[HSE06] α-GaN, substitutional Ag on the Ga site (AgGa), in the q = -2 charge state: nearest-neighbor Ag–N distance = 2.21 Å, bond-stretching force constant k between Ag and its nearest N neighbor = 4.9 eV/Å², Ag–N distance (2nd to 4th nearest N atoms) = 2.24 Å, radial force constant k_r between Ag and each of the 2nd to 4th closest neighbouring N atoms = 4.8 eV/Å²